DFT results

AgHgSBr (Pmma) | revTPSS | computed largest gap near EF: 1.455 eV | computed highest occupied to lowest unoccupied eigenvalue gap: 1.455 eV
Ir2AuSi2(101) surface (I4/mmm, no. 139), 3.5 Å film | r2SCAN+SOC (remark: doubtful) | density of states within about 0.2 eV of the Fermi energy: 0.320 states/eV per atom
Ba6PtS5 (C2/m, no. 12) | DSH | computed largest gap near EF: 3.918 eV | computed highest occupied to lowest unoccupied eigenvalue gap: 3.918 eV
Cs3H2F(100) surface (I4/mmm, no. 139), 6.5 Å film | HSEsol | computed band gap: 2.43 eV
TaNbN2 (P-3m1, no. 164), neutral N-site vacancy, 36-atom cell, from the pure elements | MACE-MPA-0 (machine-learned potential) | E_f: 2.68 eV
Mn2Al2SiGe (Imma, no. 74) | DFT (PBEsol) | computed band gap: 0.00 eV
Nb4InTe4Se4(001) surface (F-43m, no. 216), 11.0 Å film | r2SCAN meta-GGA | specific surface energy: 0.20 J/m²
MnSbTe, neutral Te on the Sb site in a sheet, 36-atom cell | DFT (PBEsol) (remark: doubtful) | WF: 4.37 eV